We ran GGA-PBEsol on B2 rhodium aluminide and found that its D(E) averaged from about 0.2 eV below to about 0.2 eV above EF is 0.259 states/eV per atom, its ⟨vF⟩ is 5.251 10⁵ m/s, its direction-averaged Drude plasma frequency is 4.907 eV and its bulk resistivity × MFP, directional mean is 17.04 10⁻¹⁶ Ω m².

When ordered Mo₀.₅W₀.₅C (P3̄m1) is calculated with PET-OMat-S (machine-learned potential), the formation energy from the elements is 0.01 eV atom⁻¹.